Crystal	Case	Theory	Remark	ΔEf (charge 0) [eV]
an interstitial N2 molecule in amorphous In-Ga-Zn oxide (In:Ga:Zn = 1:2:1)	at a site beside a void where it rests at charge 0 as an N2 molecule, with N bonded to no metal, and N bonded to Zn at 2.46 Å, Fermi level at the conduction band minimum, against N2 gas	HSE06 (relaxed in HSE06)	a learned potential made the glass; not checked against measurements; without dispersion; one site in one model	0.85